First-principles data

r2SCAN meta-GGA predicts that LaNiPH₂ (P6₃/mmc, No. 194) has a shortest Ni–H bond length of 1.55 Å, a shortest Ni–P bond length of 2.36 Å and a shortest La–H bond length of 2.43 Å. r2SCAN meta-GGA predicts that Na2CaCdF6 (P21/c) has a shortest Cd–F bond length of 2.21 Å, a shortest Ca–F bond length of 2.23 Å and a shortest Na–F bond length of 2.26 Å. r2SCAN meta-GGA predicts that USbN (P4/nmm, No. 129) has a shortest U–N bond length of 2.26 Å and a Sb–Sb nearest-neighbor distance of 3.15 Å. r2SCAN meta-GGA predicts that RaAlSi₄O₃N₅ (Cmc2₁, No. 36) has a shortest Si–O bond length of 1.61 Å, a shortest Si–N bond length of 1.64 Å, a shortest Al–O bond length of 1.76 Å and a shortest Ra–O bond length of 2.88 Å.